Computed values

r2SCAN run on FeP₆Pt (C2/m, No. 12) finished: volume = 15.4 Å³/atom
r2SCAN run on B₄NbTi₂ (Immm, No. 71) finished: volume = 9.9 Å³/atom
r2SCAN+D4 run on As₂STe₂ (R-3m, No. 166) finished: volume = 25.8 Å³/atom
r2SCAN+rVV10 run on BKNa₂P₂ (P4₂/mnm, No. 136) finished: volume = 25.1 Å³/atom
r2SCAN+rVV10 run on Rb₂SnTe₄Zr (C2/c, No. 15) finished: volume = 37.7 Å³/atom
r2SCAN run on F₈PbPt (C2, No. 5) finished: volume = 13.4 Å³/atom
PBE run on BaLaTl2 (Fm-3m) finished: volume = 35.5 Å³/atom
r2SCAN run on CRh₆Sc₂ (Fm-3m, No. 225) finished: volume = 13.9 Å³/atom
r2SCAN run on SrTl3 (Pm-3m) finished: volume = 30.2 Å³/atom
HSE06 run on AlLi₅S₄ (P2₁/m, No. 11) finished: volume = 16.5 Å³/atom
r2SCAN+rVV10 run on TiGaAl2 (I4/mmm) finished: volume = 15.5 Å³/atom
r2SCAN run on NaSe₂Zr (R-3m, No. 166) finished: volume = 22.6 Å³/atom
r2SCAN run on F₉PRbSb (R3m, No. 160) finished: volume = 18.8 Å³/atom
r2SCAN+rVV10 run on GeHgSe₄Zn (P-42c, No. 112) finished: volume = 25.4 Å³/atom
PBEsol run on LiMg₂Ni₂Sb₂ (R3m, No. 160) finished: volume = 16.4 Å³/atom
r2SCAN+U run on AlCl₆Cs₂Na (Fm-3m, No. 225) finished: volume = 27.2 Å³/atom